{"compound": "Be5Zr", "space_group": "P6/mmm", "method": "PBE", "formation energy [eV per atom]": -0.24}
{"compound": "ordered In0.4Ga0.4Al0.2N", "space_group": "I-4m2", "method": "r2SCAN", "formation energy [eV per atom]": -0.56}
{"compound": "PtPdSi2", "space_group": "Cc", "method": "PBE", "formation energy [eV per atom]": -0.61}
{"compound": "ScAlN2", "space_group": "Cm", "method": "revTPSS", "remark": "doubtful: it includes the strain energy of another functional's geometry", "formation energy [eV per atom]": -1.48}
{"compound": "Al2Ta", "space_group": "P6/mmm", "method": "RPBE", "formation energy [eV per atom]": -0.14}
{"compound": "Sr3Mn2O8", "space_group": "R-3m", "method": "SCAN", "remark": "doubtful: it includes the strain energy of another functional's geometry", "formation energy [eV per atom]": -2.59}
{"compound": "ordered Ge0.1Si0.9", "space_group": "R3m", "method": "LDA", "remark": "doubtful: it includes the strain energy of another functional's geometry", "formation energy [eV per atom]": 0.01}
{"compound": "ScAlO3", "space_group": "C2/m", "method": "PBE", "formation energy [eV per atom]": -3.27}
{"compound": "Sn4Ge5C", "space_group": "R3m", "method": "PET-MAD-S 1.6 (machine-learned potential)", "formation energy [eV per atom]": 0.41}
{"compound": "YSbO4", "space_group": "I41/amd", "method": "PBEsol", "formation energy [eV per atom]": -2.32}
{"compound": "AuCuBrI", "space_group": "P3m1", "method": "PET-MAD-S 1.6+D3(BJ) (machine-learned potential)", "formation energy [eV per atom]": -0.18}
{"compound": "In2GaP2Sb", "space_group": "P3m1", "method": "r²SCAN+D3(BJ)", "remark": "doubtful: it includes the strain energy of another functional's geometry", "formation energy [eV per atom]": -0.32}
{"compound": "Ba3WO6", "space_group": "Fm-3m", "method": "r2SCAN", "formation energy [eV per atom]": -2.87}
{"compound": "In2Ga4P5As", "space_group": "Cm", "method": "PBEsol", "formation energy [eV per atom]": -0.28}
{"compound": "Co2Ag", "space_group": "I4/mcm", "method": "PBE", "remark": "doubtful: it includes the strain energy of another functional's geometry", "formation energy [eV per atom]": 0.76}
{"compound": "ordered Hf0.25Zr0.25Ti0.5O2", "space_group": "Pmmm", "method": "LDA", "remark": "doubtful: it includes the strain energy of another functional's geometry", "formation energy [eV per atom]": -3.57}
{"compound": "Ca2ZnP2", "space_group": "I4/mmm", "method": "r2SCAN", "remark": "doubtful: it includes the strain energy of another functional's geometry", "formation energy [eV per atom]": -1.01}
{"compound": "ordered Y3In0.5Al0.5N4", "space_group": "C2/m", "method": "LDA", "formation energy [eV per atom]": -1.70}
{"compound": "HgRuP2", "space_group": "R3m", "method": "r2SCAN", "formation energy [eV per atom]": 0.09}
{"compound": "ScNbCS", "space_group": "R3m", "method": "optB88-vdW", "remark": "doubtful: it includes the strain energy of another functional's geometry", "formation energy [eV per atom]": -1.27}
{"compound": "Na2NiO2", "space_group": "P21/m", "method": "PBEsol", "formation energy [eV per atom]": -1.21}
{"compound": "LiRuSn4", "space_group": "I4/mcm", "method": "PBE", "formation energy [eV per atom]": -0.25}
{"compound": "BiSbS3", "space_group": "C2", "method": "PET-MAD-S 1.6 (machine-learned potential)", "remark": "doubtful: it relaxed to a cell whose proportions differ from the given one's by over 8%", "formation energy [eV per atom]": -0.32}
{"compound": "ordered WS1.25Se0.75", "space_group": "Cm", "method": "PET-OMAD-S (machine-learned potential)", "remark": "doubtful: it includes the strain energy of another functional's geometry", "formation energy [eV per atom]": -0.78}
{"compound": "Ga7PSb6", "space_group": "R3m", "method": "PBE", "formation energy [eV per atom]": -0.17}
{"compound": "Ni3Cd3S4", "space_group": "Pm", "method": "LDA", "remark": "doubtful: it includes the strain energy of another functional's geometry", "formation energy [eV per atom]": -0.38}
{"compound": "Ru2CoNiSi8", "space_group": "Cm", "method": "r2SCAN", "formation energy [eV per atom]": -0.40}
{"compound": "Sc3AlO6", "space_group": "R-3", "method": "MACE-MPA-0 (machine-learned potential)", "formation energy [eV per atom]": -3.50}
{"compound": "NdAu2Si2", "space_group": "I4/mmm", "method": "rSCAN", "remark": "not the ground state", "formation energy [eV per atom]": -0.65}
{"compound": "WZrS4", "space_group": "C2", "method": "PBEsol", "remark": "doubtful: it includes the strain energy of another functional's geometry", "formation energy [eV per atom]": -0.69}
{"compound": "VFe3N", "space_group": "Pm-3m", "method": "revPBE", "remark": "doubtful: it includes the strain energy of another functional's geometry", "formation energy [eV per atom]": -0.07}
{"compound": "Ge2Sn5C5", "space_group": "P3m1", "method": "PBE", "remark": "doubtful: it includes the strain energy of another functional's geometry", "formation energy [eV per atom]": 1.20}